DFT results

Cu<sub>2</sub>PbSrO<sub>2</sub>Se<sub>2</sub> (P3m1), at the lattice parameters of SrPbCu<sub>2</sub>O<sub>2</sub>S<sub>2</sub> | PBEsol+DMFT | largest screened d-shell local moment in the paramagnetic phase 0.051 μ_B | maximum equal-time d-shell moment 0.603 μ_B | m*/m<sub>band</sub> 1.042